Calculated properties

Formula & System & Theory & Remark & Result \\
\hline
reaction W(C6H6)* + O* → W(cyclo[CCHCHCHCHCH])* + OH* on W(110) & - & RPBE//rev-vdW-DF2 & this method puts whole depositions too far uphill; an adsorbate's ring lies on the surface, and has nearly left its metal & ΔE of reaction with adsorbates at infinite separation 0.74 eV \\
dissociation of adsorbed MoO$_2$Br$_2$ into adsorbed MoOBr$_2$ and O on B-precovered Mo(110) (23.2 B atoms per nm²) & 1.12 nm² cell & r²SCAN+rVV10//rev-vdW-DF2 & the same calculation in rev-vdW-DF2 missed its lab check on clean surfaces' barriers; a ligand has nearly left the adsorbed molecule & reaction barrier measured from the adsorbed reactant 0.32 eV \\